Calculated properties

tricarbonyl(2,3-dimethylbutadiene)ruthenium adsorbed on bare Co(0001), 0.68 intact molecules per nm² | r2SCAN+rVV10 | shortest bond from adsorbate Ru to surface Co 2.54 Å | shortest bond from adsorbate C to surface Co 1.85 Å | shortest bond from adsorbate O to surface Co 2.15 Å | largest change in Ru-C bond length on adsorption 0.246 Å | largest change in C-O bond length on adsorption 0.074 Å | largest change in C-C bond length on adsorption -0.014 Å